(110) face of GaAs with no adsorbed species, recoil ejection of As from the surface, PKA: outermost As, 3 As-Ga bonds to the surface, polar angle 50° from the outward normal, random unblocked azimuth, 1.35 nm² cell, 0 K by HSE06 on r2SCAN geometries (remark: not checked against measurements) -> energy cost of removing a neutral arsenic atom with all atomic positions fixed 5.70 eV
Si(111):H (1 H per top Si) + 5.2 HCl/nm², recoil ejection of H from the surface, 1.15 nm² slab at 0 K, H launched along the outward normal from 2.27 Å below the top atom, 1 bond to substrate Si by PBEsol on r2SCAN geometries (remark: the same calculation in r2SCAN missed its lab check on differences between elements' cohesive energies) -> energy cost of removing a neutral hydrogen atom with all atomic positions fixed 3.73 eV
fluorinated (001) surface of monoclinic HfO2, 7.6 bridging F per nm², with 5.7 O per nm² subsequently replaced by 2 F each, recoil ejection of F from the surface, F knocked outward at 0° to the surface normal, starting 2.37 Å below the highest atom, 3 F-Hf bonds to the substrate, 1.06 nm² supercell at 0 K by r²SCAN (remark: not checked against measurements) -> energy cost of removing a neutral fluorine atom with all atomic positions fixed 7.38 eV
(10-10)-oriented beta-Si3N4 with 4.5 NH2 plus 4.5 NH per nm² of surface, recoil ejection of N from the surface, N knocked outward at 0° to the surface normal, starting 2.70 Å below the highest atom, 3 N-Si bonds to the substrate, 1.32 nm² supercell at 0 K by PBEsol on r2SCAN geometries (remark: not checked against measurements) -> energy cost of removing a neutral nitrogen atom with all atomic positions fixed 11.41 eV
surface obtained by adding 6.7 F atoms per nm² to bare Al(110), recoil ejection of AlF from the surface, recoil group: whole AlF, direction: outward normal, Al-F bonds to surface: 4, depth of group's Al below highest atom: 1.64 Å, cell: 0.90 nm², temperature: 0 K by r²SCAN (remark: this method missed its lab check on differences between elements' cohesive energies) -> single-point removal energy of neutral AlF with no geometry optimization 6.71 eV